{"formula": "InGaZnO4", "sg": "P2/m", "case": "interstitial H next to interstitial O, with its cations ordered, net spin 1 μB at charge 0 and 0 μB at charge -1", "xc": "HISS", "remark": "one charge is never the lowest (negative U); such values missed their lab check", "relaxation energy (charge 0, from the geometry of charge -1) [eV]": 1.38, "relaxation energy (charge -1, from the geometry of charge 0) [eV]": 1.84}